hexagonal close-packed Mg, (10-10) plane strained biaxially by +4.5%, remaining dimensions unchanged by EAM (force field) => lowest Γ-point phonon frequency excluding acoustic modes (imaginary reported as negative) 98.99 cm⁻¹
GaAl2N3 (space group P3m1), biaxially strained by -2% in the (0001) plane by PBE => mean atomic volume 10.7 A^3/atom